{"compound": "TaCa2Na3O6", "space_group": "Fddd", "system": "neutral Vac_Ca, 24-atom cell, from the pure elements", "method": "GGA-PBEsol", "energy of formation [eV]": 9.06}
{"compound": "Ni6In2C", "space_group": "Fm-3m", "system": "neutral C vacancy, 36-atom cell, from the pure elements", "method": "r2SCAN+rVV10", "energy of formation [eV]": 0.54}
{"compound": "Ca4Ni3Bi8", "space_group": "P-4m2", "system": "neutral Ca vacancy (11-fold site), 30-atom cell, from the pure elements", "method": "LDA", "remark": "doubtful: it includes the strain energy of another functional's geometry", "energy of formation [eV]": 2.97}
{"compound": "Mo6NbTi", "space_group": "P4/mmm", "system": "neutral Vac_Ti, 32-atom cell, from the pure elements", "method": "HSE", "remark": "doubtful: it includes the strain energy of another functional's geometry", "energy of formation [eV]": 4.55}
{"compound": "MnNa2SiSe4", "space_group": "P-4", "system": "neutral Si_Mn (site 2 of 2), 32-atom cell, from the pure elements", "method": "r²SCAN", "energy of formation [eV]": 3.15}
{"compound": "Sc2GeSe4", "space_group": "R3m", "system": "neutral Li_i, 28-atom cell, from the pure elements", "method": "rev-vdW-DF2", "remark": "doubtful: it includes the strain energy of another functional's geometry", "energy of formation [eV]": -1.76}
{"compound": "Al6N4PSb", "space_group": "Cm", "system": "neutral Vac_Al (site 1 of 6), 24-atom cell, from the pure elements", "method": "SevenNet-0 (machine-learned potential)", "energy of formation [eV]": 2.15}
{"compound": "AlGa4Co", "space_group": "I4/mcm", "system": "neutral Vac_Co, 24-atom cell, from the pure elements", "method": "HSE", "remark": "doubtful: it includes the strain energy of another functional's geometry", "energy of formation [eV]": 1.55}
{"compound": "MgYPd5P2", "space_group": "P4/mmm", "system": "neutral Mg vacancy, 36-atom cell, from the pure elements", "method": "GGA-PBEsol", "energy of formation [eV]": 3.09}
{"compound": "Ga2In3P2Sb3", "space_group": "C2", "system": "neutral Vac_P, 30-atom cell, from the pure elements", "method": "GGA-PBEsol", "energy of formation [eV]": 2.26}
{"compound": "SnSi3", "space_group": "P3m1", "system": "neutral Vac_Si (site 5 of 9), 48-atom cell, Si-rich", "method": "GGA-PBEsol", "energy of formation [eV]": 1.10}
{"compound": "WV6O12", "space_group": "R-3", "system": "neutral O_i, 38-atom cell, from the pure elements", "method": "HSE", "remark": "doubtful: it includes the strain energy of another functional's geometry", "energy of formation [eV]": -0.32}
{"compound": "Al5Ni", "space_group": "I4/mcm", "system": "neutral Al_Ni, 48-atom cell, Ni-rich", "method": "TM", "remark": "doubtful", "energy of formation [eV]": 2.99}
{"compound": "Sn4Au3Ba2As", "space_group": "P-4m2", "system": "neutral Au_i, 30-atom cell, from the pure elements", "method": "SG4", "remark": "doubtful: it includes the strain energy of another functional's geometry", "energy of formation [eV]": 0.27}
{"compound": "MgBa8", "space_group": "I4/mmm", "system": "neutral Vac_Ba (next to 12 Ba and 2 Mg), 27-atom cell, Mg-rich", "method": "r²SCAN", "energy of formation [eV]": 1.13}
{"compound": "Zr2WMo3", "space_group": "R-3m", "system": "neutral W-on-Mo antisite, 24-atom cell, from the pure elements", "method": "HSE", "remark": "doubtful: it includes the strain energy of another functional's geometry", "energy of formation [eV]": -0.02}
{"compound": "AlInPAs", "space_group": "R3m", "system": "neutral Al_As (next to 3 Al and 1 In), 32-atom cell, from the pure elements", "method": "GGA-PBEsol", "remark": "doubtful", "energy of formation [eV]": 2.97}
{"compound": "Cu5Si", "space_group": "P-62m", "system": "neutral Si vacancy, 36-atom cell, Si-rich", "method": "vdW-DF2", "remark": "doubtful: it includes the strain energy of another functional's geometry", "energy of formation [eV]": -0.63}
{"compound": "PdPt2Fe8Mn", "space_group": "Pm", "system": "neutral N_i, 24-atom cell, from the pure elements", "method": "WC", "remark": "not the ground state; doubtful: it includes the strain energy of another functional's geometry", "energy of formation [eV]": -1.72}
{"compound": "GaIn4B2As7", "space_group": "Imm2", "system": "neutral Vac_As (next to 4 In), 28-atom cell, from the pure elements", "method": "GGA-PBEsol", "energy of formation [eV]": 1.39}
{"compound": "TaSi2C3", "space_group": "I-4m2", "system": "neutral H interstitial, 30-atom cell, from the pure elements", "method": "GGA-PBEsol", "energy of formation [eV]": 0.31}
{"compound": "W2Ir9Ni", "space_group": "P4/mmm", "system": "neutral Ir-on-Ni antisite, 48-atom cell, from the pure elements", "method": "GGA-PBEsol", "energy of formation [eV]": 0.17}
{"compound": "NiPtCo5Fe5", "space_group": "Imm2", "system": "neutral Ni_Co (site 3 of 5), 24-atom cell, from the pure elements", "method": "GGA-PBEsol", "energy of formation [eV]": 0.31}
{"compound": "In3Mg2", "space_group": "R-3m", "system": "neutral Vac_In (next to 9 In and 3 Mg), 35-atom cell, In-rich", "method": "PET-MAD-S 1.6 (machine-learned potential)", "remark": "doubtful: it relaxed to a cell whose proportions differ from the given one's by over 8%", "energy of formation [eV]": 0.50}